First-principles data

Q: What does r2SCAN+rVV10 give for an N atom (in C2H6N; bonded to 2 C, and to 2 W of the surface) of the adsorbed product of the step SiMe3(NMe2) → SiMe3* + NMe2* on pristine W(110) (coverage 0.88 × 10¹⁴ cm⁻²) (remark: the product may have lower forms)?
A: The bonded N–C distance is 1.47 Å, the adsorbate–surface N–W bond length is 2.21 Å and the vertical distance above the highest heavy atom of the adsorbate-free surface is 1.8 Å.

Task: estimate the r2SCAN+rVV10 result for an N atom (bonded to 2 C and Si, and to Si of the surface) of intact adsorbed SiMe3(NMe2) on α-cristobalite SiO2(101) with 4.9 F per nm² (coverage 0.61 per nm²).
Answer: bonded N–C distance 1.49 Å, bonded N–Si distance 1.85 Å, adsorbate–surface N–Si bond length 2.07 Å and vertical distance above the highest heavy atom of the adsorbate-free surface 0.6 Å